When ZrNbC (P4/nmm) is calculated with GGA-PBEsol, the formation energy is -0.58 eV per atom.
When NiCr(BO3)2 (R-3) is calculated with r²SCAN+U, the formation energy is -2.18 eV per atom.
When Mg₂HfTiN₄ (R-3m) is calculated with GGA-PBEsol, the formation energy is -1.47 eV per atom.
We ran r2SCAN meta-GGA on MnCoGe (Ima2) and found that its formation energy is -0.24 eV per atom.